zinc-blende GaN in F-43m, P = 10 GPa by LDA -> enthalpy relative to the P63/mmc structure -222.4 meV/atom